Simulation summary

reduced-density amorphous InGaZnO4 (ρ = 5.24 g cm⁻³), Ga atom (neighbours O at 1.82, 1.83 and 1.83 Å; nearest metal Zn at 2.77 Å; 1.51 Å from the defect) with the most spin in its sphere at an O vacancy (charge +1; the missing O was bonded to 1 Ga and 2 Zn; nearest metals Ga at 1.5 Å, Zn at 1.8 Å, Zn at 2.1 Å, Zn at 3.4 Å and Ga at 3.6 Å) by r²SCAN (remark: a learned potential made the glass; this form is never the stable one in HSE06) → s-orbital spin population in the atom's PAW sphere 0.049 electrons, p-orbital spin population in the atom's PAW sphere 0.074 electrons, d component of the site-projected spin magnetisation (PAW sphere) 0.015 electrons